Within HSE06, V_O + N near the interface of a-SiO₂ on a-InGaZnO₄ (1.6 Å from interface 1 on the amorphous SiO₂ side) (remark: one site in one model) is found to have a net spin moment (charge state +1) of 0.00 μB, a length of the N atom's shortest bond, to O (charge state +1) of 1.55 Å and an intrinsic atomic orbital (IAO) charge of the N atom (charge state +1) of -0.75 e.
Within HSE06, oxygen vacancy near the SiO₂/Si(110) interface (d = 5.5 Å from interface 2 into a-SiO₂, local coordination 2 × Si) (remark: one site in one model) is found to have a net spin moment (charge state +1) of 1 μB, a shortest distance across the vacancy, Si-Si (charge state +1) of 4.48 Å and a largest Hirshfeld spin of one atom, on Si (charge state +1) of 0.70 μB.
Within HSE06, Co_Se defect in a free-standing 2H-MoSe₂ monolayer (remark: such sites, shapes and spins missed their lab check) is found to have a net spin moment (charge +1) of 2 μB, a distance from the Co atom to its nearest neighbour, Mo (charge +1) of 2.63 Å, a Bader charge of the Co atom (charge +1) of 0.28 e, a distance from the Co atom to its nearest neighbour, Mo (charge 0) of 2.55 Å, a Bader charge of the Co atom (charge 0) of 0.28 e and a distance from the Co atom to its nearest neighbour, Mo (charge -1) of 2.54 Å.
Au_W defect in a free-standing 2H-WSe₂ monolayer was studied in HSE06 (remark: the spin is unsure; such sites, shapes and spins missed their lab check), where its net spin moment (charge -1) equals 2 μB.
H interstitial near the amorphous Al₂O₃/amorphous SiO₂ interface (within amorphous SiO₂, 1.5 Å off interface 2, attached to 1 O in charge state q = +1, to 1 Al in charge state q = -1) was studied in HSE06 (remark: one site in one model), where its net spin moment (charge state -1) equals 0.00 μB, its length of the H atom's shortest bond, to Al (charge state -1) equals 1.565 Å and its intrinsic atomic orbital (IAO) charge of the H atom (charge state -1) equals -0.24 e.
Within HSE06, an O vacancy with added H near the interface of amorphous Al2O3 on amorphous InGa3Zn2O8 (0.3 Å into the amorphous InGa3Zn2O8 from interface 1) (remark: one site in one model; the passivant doesn't stay bonded at the defect; its depth differs with its charge) is found to have a net spin moment (charge state +3) of 0.00 μB, a length of the H atom's shortest bond, to O (charge state +3) of 0.978 Å and an intrinsic atomic orbital (IAO) charge of the H atom (charge state +3) of 0.37 e.
V_O near the SiO₂/4H-SiC(1-100) interface (d = 1.2 Å from interface 2 into a-SiO₂, local coordination 2 × Si) was studied in HSE06 (remark: one site in one model), where its net spin moment (charge state 0) equals 0.00 μB and its shortest distance across the vacancy, Si-Si (charge state 0) equals 2.53 Å.
Within HSE06, a Si dangling bond (backed by one Ge, one O and one Si) with added OH near the interface of HfO2/SiO2 on Si0.5Ge0.5(001) strained to Si (0.6 Å beneath interface 1 in Si₀.₅Ge₀.₅, upper (001) Si₀.₅Ge₀.₅–SiO₂ interface) (remark: one site in one model) is found to have a net spin moment (charge state 0) of 0.00 μB.
Pb_S defect in a free-standing 2H-MoS₂ monolayer was studied in HSE06 (remark: such sites, shapes and spins missed their lab check), where its net spin moment (charge -2) equals 0.0 μB, its distance from the Pb atom to its nearest neighbour, Mo (charge -2) equals 2.93 Å and its Bader charge of the Pb atom (charge -2) equals 0.34 e.
a near-interface O vacancy with 2 incorporated H atoms in an amorphous Al₂O₃/bixbyite In₂O₃(001) stack (1.2 Å from interface 1 on the amorphous Al₂O₃ side) was studied in HSE06 (remark: one site in one model; the passivant doesn't stay bonded at the defect; its depth differs with its charge), where its net spin moment (charge state +4) equals 0.00 μB.
In-for-Ga substitution in a freestanding monolayer of GaS was studied in HSE06 (remark: such sites, shapes and spins missed their lab check), where its net spin moment (charge +2) equals 0.0 μB, its distance from the In atom to its nearest neighbour, S (charge +2) equals 2.37 Å, its Bader charge of the In atom (charge +2) equals 1.30 e, its net spin moment (charge +1) equals 1 μB, its distance from the In atom to its nearest neighbour, S (charge +1) equals 2.45 Å and its Bader charge of the In atom (charge +1) equals 1.00 e.
Within HSE06, a Si vacancy near the interface of Si4O5N2 on Si(001) (1.8 Å into the Si from interface 2, at a site bonded to 4 Si) (remark: one site in one model) is found to have a net spin moment (charge state -1) of 1 μB, a shortest distance across the vacancy, Si-Si (charge state -1) of 3.33 Å and a largest Hirshfeld spin of one atom, on Si (charge state -1) of 0.31 μB.